At the rev-vdW-DF2 level, the surface reaction TiBr2_ads + H_ads → TiBr_ads + HBr_ads on Al-terminated Al3Ti(110) shows a transition-state Ti–Br bond length for the bond being broken of 3.39 Å, a transition-state Br–H distance for the bond being formed of 1.45 Å, a magnitude of the imaginary frequency at the transition state in the rigid-slab approximation of 25 cm⁻¹, a Bader charge on the adsorbate in the transition state (net) of 0.38 e and a zero-point energy correction to the forward activation energy of -0.01 eV.